Calculations on cubic strontium fluoride with PET-MAD (a learned potential that was trained on r²SCAN), at its own relaxed structure and not DFT's yield a heat of formation of -4.27 eV atom⁻¹. When SrF2 (Fm-3m) is measured, the formation enthalpy is -4.201 eV/atom (298 K).